Calculated properties

formula & symmetry & system & theory & result \\
\hline
ordered Mg$_{0.5}$Hg$_{0.25}$Cd$_{0.25}$S & #25 & - & DFT (r2SCAN) & calculated band gap E$_{g}$ 1.97 eV \\
MgIn2P12N22 & Pm & - & DFT (r2SCAN) & bulk modulus K 89 GPa \\
Ti5FeOs2O & P4/mmm & compare: mixture & BEEF-vdW & BEEF-vdW formation energy -0.971 eV per atom; BEEF-vdW ensemble standard deviation of the formation energy 0.099 eV per atom; ensemble spread of the energy of decomposition into competing phases 10 meV per atom; ensemble probability of stability against decomposition into its competing phases 0.00 % \\
CrMnO$_{6}$V & #113 & - & r2SCAN+U & bulk modulus K 236 GPa \\